Computed values

r2SCAN+rVV10 predicts that NaAg₂TcBr₈ (P2/m) has a net spin moment of 0.00 μB/atom. DFT-r2SCAN gives Ca6NbO8 (Fm-3m) a net spin moment of 0.00 μB/atom. r2SCAN+U gives MgZn2V3O8 (C2/m) a net spin moment of 0.00 μB/atom. DFT-r2SCAN predicts that uranium diarsenide (P4/nmm) has a net spin moment of 0.00 μB/atom. r2SCAN+rVV10 gives C₅H₃CoN₈NaO₂ (C2/c) a net spin moment of 0.00 μB/atom. r2SCAN+rVV10 predicts that BaScGe (P4/nmm) has a net spin moment of 0.27 μB/atom. r2SCAN+rVV10 gives MnGeSe4 (P2/m) a net spin moment of 0.00 μB/atom. r2SCAN+rVV10 gives AgPdCl₄ (P1̄) a net spin moment of 0.00 μB/atom. r2SCAN+U gives Ba₂V₃O₉ (P2₁) a net spin moment of 0.00 μB/atom. r2SCAN+U+rVV10 predicts that nickel(II) hexafluoroantimonate (P1̄) has a net spin moment of 0.00 μB/atom. DFT-r2SCAN predicts that LaMnSbO (P4/nmm) has a net spin moment of 0.00 μB/atom. DFT-r2SCAN predicts that ZrNi₄In (F4̄3m) has a net spin moment of 0.04 μB/atom. DFT-r2SCAN predicts that AgBiFe₂O₆(O₂) (P1) has a net spin moment of 0.17 μB/atom. DFT-r2SCAN predicts that CuTi₂O₂(PO₄)₂ (P2₁/c) has a net spin moment of 0.07 μB/atom. r2SCAN+U+rVV10 gives C₂H₇FeO₈P (P2₁/c) a net spin moment of 0.11 μB/atom. DFT-r2SCAN gives SrGd₂O₄ (Pnma) a net spin moment of 0.00 μB/atom. DFT-r2SCAN gives La₂NiAl₄Ge₂ (I4/mmm) a net spin moment of 0.11 μB/atom. DFT-r2SCAN predicts that Bi₄Ru₂O₁₁ (P1̄) has a net spin moment of 0.00 μB/atom. DFT-r2SCAN predicts that Ca₂FePtO₆ (P2₁/c) has a net spin moment of 0.00 μB/atom. DFT-r2SCAN gives thallium nickelate (Pnma) a net spin moment of 0.20 μB/atom. DFT-r2SCAN predicts that Sr₄Ti₄O₁₁ (Amm2) has a net spin moment of 0.10 μB/atom. DFT-r2SCAN gives pyrite-type nickel disulfide (Pa3̄) a net spin moment of 0.00 μB/atom. DFT-r2SCAN gives La15GdO24 (C2) a net spin moment of 0.17 μB/atom. r2SCAN+rVV10 predicts that VTe₃ (Cmcm) has a net spin moment of 0.00 μB/atom.